Computed values

According to r2SCAN, BiMg2O6As (Cmcm) has a ρ of 5.44 g/cm³ and a cohesive energy per atom of 4.64 eV/atom. According to r²SCAN+U, Co2Sr2Rb2O7 (P-31m) has a ρ of 4.43 g/cm³ and an energy relative to competing phases of 53 meV/atom.